Relaxed structures from a DFT study of the aqueous cleavage of the Ge-Si bond of Ge(SiH3)2(OH)-SiH3 (a cluster model of SiGe) by acid hydrolysis with H3O⁺; 3 further explicit waters

They can include metastable forms and fragments. Learned potentials proposed many of the starting structures.

The reactants' complex (1 Ge, 19 H, 5 O and 3 Si atoms, charge +1, singlet), relaxed in B3LYP-D4 in a continuum of water:
28
pbc="F F F"
O -0.004 1.069 -0.827
Ge 0.272 -0.708 -1.527
Si -1.455 -0.836 -3.191
Si 2.505 -0.561 -2.401
Si -0.006 -2.157 0.372
O -2.293 1.399 0.204
O 1.73 1.736 0.919
O -1.96 0.477 2.706
O 0.783 0.533 3.195
H 0.691 1.368 -0.127
H -1.289 0.281 -4.154
H -1.311 -2.137 -3.89
H -2.785 -0.754 -2.541
H 3.468 -0.354 -1.293
H 2.582 0.566 -3.361
H 2.796 -1.841 -3.092
H -1.375 -2.005 0.921
H 0.205 -3.553 -0.086
H 0.997 -1.811 1.409
H -0.943 1.233 -0.416
H -2.548 2.333 0.263
H 1.016 0.951 4.04
H 1.779 2.694 1.059
H 1.43 1.353 1.781
H -2.205 1.081 1.146
H -2.236 -0.452 2.737
H 1.153 -0.364 3.247
H -0.996 0.462 2.907

The products' complex (1 Ge, 19 H, 5 O and 3 Si atoms, charge +1, singlet), relaxed in B3LYP-D4 in a continuum of water:
28
pbc="F F F"
O 2.542 1.034 0.196
Ge 0.738 1.383 0.174
Si -0.039 0.283 2.163
Si 0.347 3.698 -0.369
Si -3.142 0.176 -0.676
O 0.857 -2.099 -1.116
O 3.022 -1.637 0.148
O 0.091 0.336 -1.206
O -0.834 -3.461 0.296
H 3.043 1.521 -0.478
H 0.876 0.656 3.269
H -0.009 -1.181 1.94
H -1.417 0.733 2.467
H 1.085 4.532 0.609
H -1.109 3.961 -0.283
H 0.841 3.949 -1.745
H -2.63 1.516 -0.306
H -2.468 -0.861 0.14
H -4.601 0.126 -0.402
H -2.912 -0.081 -2.117
H 1.732 -2.004 -0.574
H 0.5 -1.139 -1.204
H 2.94 -0.649 0.217
H 3.034 -1.962 1.062
H 0.167 0.741 -2.085
H 0.187 -2.635 -0.565
H -1.487 -2.855 0.685
H -1.356 -4.079 -0.242

The products' complex (1 Ge, 19 H, 5 O and 3 Si atoms, charge +1, singlet), relaxed in B3LYP-D4 in a continuum of water:
28
pbc="F F F"
O -0.337 0.474 -1.378
Ge 0.387 0.285 0.259
Si -0.887 -1.2 1.676
Si 1.254 2.44 0.88
Si -3.308 2.353 1.635
O -1.224 -2.069 -2.116
O 1.215 -2.954 -1.216
O 3.781 0.495 -1.407
O 1.949 -0.781 -0.113
H -2.54 1.587 0.623
H 0.053 -2.145 2.323
H -1.867 -1.923 0.832
H -1.582 -0.381 2.695
H 2.188 2.258 2.016
H 1.947 3.019 -0.294
H 0.101 3.279 1.28
H -4.506 1.574 2.034
H -2.452 2.592 2.822
H -3.728 3.651 1.053
H -0.729 -0.372 -1.697
H -1.451 -2.253 -3.042
H -1.991 -2.369 -1.601
H 0.31 -2.737 -1.55
H 1.093 -3.667 -0.569
H 4.511 -0.066 -1.719
H 3.426 0.913 -2.209
H 2.675 -0.318 -0.659
H 1.712 -1.685 -0.558

An intermediate (1 Ge, 19 H, 5 O and 3 Si atoms, charge +1, singlet), relaxed in B3LYP-D4 in a continuum of water:
28
pbc="F F F"
O -0.258 2.15 -1.469
Ge 0.408 0.281 0.04
Si 1.54 2.033 1.22
Si 1.424 -0.621 -1.933
Si -1.969 0.112 0.316
O 0.237 -0.651 3.761
O -0.085 -3.491 0.475
O 0.966 -1.228 1.299
O -1.68 1.35 -3.633
H -2.637 1.404 -3.486
H 2.508 1.443 2.178
H 2.259 2.887 0.243
H 0.548 2.854 1.957
H 2.15 -1.872 -1.602
H 0.368 -0.906 -2.935
H 2.373 0.377 -2.486
H -2.272 -1.009 1.241
H -2.612 -0.142 -0.997
H -2.491 1.379 0.885
H -0.597 -0.153 3.748
H 0.873 -0.055 4.188
H -0.786 1.883 -2.267
H -0.95 -3.66 0.883
H 0.441 -4.283 0.67
H 0.581 -2.121 1.038
H 0.698 -1.051 2.252
H 0.472 2.686 -1.814
H -1.508 0.404 -3.77

An intermediate (1 Ge, 19 H, 5 O and 3 Si atoms, charge +1, singlet), relaxed in B3LYP-D4 in a continuum of water:
28
pbc="F F F"
O 1.595 -0.485 0.798
Ge 0.765 1.073 0.941
Si 0.084 1.368 3.24
Si 1.195 2.58 -0.909
Si -2.421 0.767 -0.048
O -0.003 -1.012 -2.794
O 0.001 -2.66 1.408
O -1.533 -1.907 -0.725
O 2.438 -0.791 -1.663
H 1.965 -0.652 -0.128
H 1.115 2.221 3.871
H 0.026 0.015 3.835
H -1.24 2.028 3.204
H 0.627 1.939 -2.114
H 2.665 2.727 -0.981
H 0.515 3.852 -0.581
H -2.589 2.185 0.348
H -3.23 -0.128 0.796
H -2.551 0.599 -1.504
H -2.239 -2.544 -0.908
H -0.313 -0.107 -2.956
H -0.579 -1.35 -2.062
H 0.656 -1.938 1.266
H -0.949 0.494 0.306
H 1.575 -0.911 -2.143
H -1.022 -2.279 0.037
H 0.502 -3.482 1.296
H 2.946 -1.6 -1.829
